Computed values

1. Ga2AlNAs2 (Pm): MACE-MPA-0 (machine-learned potential) formation energy from the elements -0.3 eV per atom
2. PtPd3 (R-3m): DFT-PBEsol density of electronic states g(E) within roughly 0.2 eV on either side of the Fermi level 1.967 states/eV per atom, ⟨vF⟩ 3.043 10⁵ m/s
3. Nb3CP2 (P-3m1): DFT-PBEsol cell volume per atom 14 Å³ per atom
4. Zr6AlSiC4 (P-6m2): WC formation energy from the elements -0.9 eV per atom